Simulation summary

compound	space group	system	theory	remark	result
Hf1 Mo2 N6 Nb3	P3m1	-	PET-OMAD-S (machine-learned potential)	-	formation energy from the elements -1.09 eV per atom
ZnTe	F-43m	W substituting for Zn, 1 in 16	r2SCAN	-	calculated energy gap between occupied and unoccupied states 0.761 eV
Cu1 Mo1 Nb2	P4/mmm	Hf substitutional on Mo, 1 in 8	HSE06	-	substitution energy 1.13 eV
CuHg2AlTe4	Pmn21	Ni substituting for Al, 1 in 4	PBEsol	doubtful	substitution energy 1.35 eV
SrMnF6	R-3m	(11-20) surface, 3.6 Å film	HSE06	-	largest on-site spin moment 2.667 μB
Al3 P1 Sb2	P3m1	neutral missing Al atom (site 3 of 6), 36-atom cell, from the pure elements	r2SCAN	-	ΔEf 2.98 eV
AsSe2	C2/m	-	r²SCAN+rVV10	-	directionally averaged hole effective mass (harmonic mean) 0.429 mₑ
Ag2 Ba5 Sn1	Fmmm	Pb substitutional on Ag, 1 in 8	r2SCAN	-	substitution energy -1.30 eV